Simulation summary

Crystal & System & Theory & Remark & Shortest bond length N-Ti [Å] & Longest bond length N-Ti [Å] & Bond length N-C (to the adsorbate) [Å] \\
\hline
TiN(111) with a complete NH monolayer at the would-be N positions & surface N atom (bonded to 3 Ti, and to C of the adsorbate; 0.2 Å above the adsorbate-free surface's top heavy atom) beside intact adsorbed CO, coverage 1.08 × 10¹⁴ cm⁻² & r²SCAN+rVV10 & an idealized termination; a bond of the surface opens & 2.18 & 2.22 & 1.21 \\